[r2SCAN+rVV10] AlH5 (aluminum hydride) in P2/m: first-neighbor distance r(H–H) = 0.74 Å, nearest-neighbour Al–H distance = 1.69 Å
[r²SCAN] V5Cr5Ge6 (vanadium chromium germanide) in Cm: formation energy per atom = -0.21 eV atom⁻¹
[r2SCAN+rVV10] Mg(NH3)2I2 in C2/m: shear modulus of elasticity = 8.8 GPa, Young's modulus of elasticity = 22.4 GPa, Poisson ratio = 0.27, density ρ = 3.13 g/cc, K = 16.1 GPa, universal elastic anisotropy index = 0.49
[r²SCAN] Ba-La-Zn compound BaLaZn4 in Imm2: Vzz(Ba) = -5.25 ×10²¹ V/m², EFG asymmetry parameter η at the Ba site = 0.03, Ba NQCC (absolute value) = 30.0 MHz, highest Ba NQR frequency = 15.0 MHz, Vzz(La) = -6.60 ×10²¹ V/m², EFG asymmetry parameter η at the La site = 0.79
[r²SCAN] Mn-Rh-Ir compound MnRh2Ir8 in C2/m: N_3d(EF) of Mn in states/(eV·Mn atom) = 0.60, N_4d(EF) of Rh in states/(eV·Rh atom) = 1.03, N_5d(EF) of Ir in states/(eV·Ir atom) = 0.85
[r2SCAN+U+rVV10] ZnCr2F12 (zinc chromium fluoride) in P-1: hole effective mass at 9° from [101] = 8.2 mₑ, hole effective mass at 16° from [110] = 23 mₑ
[r²SCAN] NaCuHfSe3 in Pnma: elastic constant C44 = 27.9 GPa, elastic constant C55 = 5.1 GPa, elastic constant C66 = 15.2 GPa
[r²SCAN] K3AmSi2O7 in Cmcm: formation energy per atom = -2.78 eV atom⁻¹